LAK with a full core hole on r2SCAN geometries predicts that a hydroxyl's O at interstitial H (charge +1) in amorphous indium gallium zinc oxide with an atomic ratio of In:Ga:Zn = 5:1:3 (remark: such values missed their lab check; a learned potential made the glass; some sites aren't minima in HSE06; some sites include a lasting rearrangement of the glass) has an average shift in the center of gravity of the O K-edge absorption spectrum relative to the same atom without the defect (16 sites) of 1.00 eV, a ΔE_centroid (O K-edge XAS, same atom with defect minus without, min over 16 sites) of 0.31 eV, a change in centroid energy of an atom's O K-edge absorption on introducing the defect, highest of 16 sites of 1.31 eV, a SD (1σ) of the shift in O K-edge XANES centroid energy over 16 sites of 0.26 eV, an O K-edge XAS center-of-mass shift vs. the same atom with no defect (avg. of the 6 sites with 2 O–In and 1 O–Zn bonds) of 0.80 eV and a shift of the centroid of the O K-edge absorption (relative to the same atom without the defect, mean over the 5 sites where it's bonded to 3 In) of 1.14 eV.
r2SCAN with a full core hole predicts that the O atom (of those within 4 Å) whose 1s level changes most at an O vacancy (charge +2) in InGaZnO₄ in a low-density amorphous state at 5.24 g/cm³ (remark: such values missed their lab check; a learned potential made the glass; most sites include a lasting rearrangement of the glass) has an average shift in the center of gravity of the O K-edge absorption spectrum relative to the same atom without the defect (16 sites) of -0.14 eV, a ΔE_centroid (O K-edge XAS, same atom with defect minus without, min over 16 sites) of -0.55 eV, a change in centroid energy of an atom's O K-edge absorption on introducing the defect, highest of 16 sites of 0.16 eV and a SD (1σ) of the shift in O K-edge XANES centroid energy over 16 sites of 0.21 eV.
LAK with a full core hole on r2SCAN geometries predicts that the O atom (of those within 4 Å) whose 1s level changes most at an O vacancy (charge +2) in amorphous indium gallium zinc oxide with an atomic ratio of In:Ga:Zn = 2:1:2 (remark: such values missed their lab check; a learned potential made the glass; some sites include a lasting rearrangement of the glass) has an average shift in the center of gravity of the O K-edge absorption spectrum relative to the same atom without the defect (16 sites) of -0.07 eV, a ΔE_centroid (O K-edge XAS, same atom with defect minus without, min over 16 sites) of -0.67 eV, a change in centroid energy of an atom's O K-edge absorption on introducing the defect, highest of 16 sites of 0.27 eV and a SD (1σ) of the shift in O K-edge XANES centroid energy over 16 sites of 0.24 eV.